Computed values

According to hybrid DFT (HSE06), Ra2ThMoO6 (Fm-3m) has a formation enthalpy of -2.8 eV per atom. At the r2SCAN+rVV10 level, Ge1 Nb2 O7 (#52) shows a formation enthalpy of -2.5 eV per atom. At the DFT (r2SCAN) level, SrNi5 intermetallic (#62) shows a modulus of rigidity (G) of 48 GPa and an E of 126 GPa. At the r2SCAN+rVV10 level, the scandium tin oxide Sc2SnO5 (#14) (spin-unpolarized) shows a formation enthalpy of -3.1 eV per atom. At the DFT (r2SCAN) level, Fe4 Mn1 O24 Sc3 Y8 (#9) shows a cell volume per atom of 12 Å^3/atom. At the r2SCAN+U level, FeAlCr2O6 (R3) shows a maximum local magnetic moment of 3.92 μB, a magnetic polarization J of 0.12 T and a magnetic energy difference ΔE = E_other − E_FM (lowest-energy other order) of -87 meV per magnetic atom. At the DFT (r2SCAN) level, the (102) face of Mn2Ga3 intermetallic (#123) shows a work function Φ of 4.4 eV. At the r2SCAN+U level, Ba1 Fe1 K1 Mn1 O9 P1 V1 (#12) shows a cell volume per atom of 15 Å^3/atom.